Computed values

According to hybrid DFT (HSE06), GaAl3In3SbAs6 (Cm) has an electron band mass of 0.07 mₑ.